Simulation summary

crystal	space group	theory	result
Li2Mg3Au2Cd	P-4m2	r2SCAN meta-GGA	electronic DOS at the Fermi energy 0.30 per eV per atom
kukharenkoite Ba2Ce(CO3)3F	-	r²SCAN+U	electron effective mass mn* (density of states) 19 m0; CB effective density of states at 300 K 2.1e+21 cm⁻³; energy distance to the next-lowest conduction band with the same spin orientation 0.00 eV; energy offset to the CBM of the other spin channel 0.88 eV; m*_DOS,h 26 m0; valence-band effective DOS at 300 K 3.4e+21 cm⁻³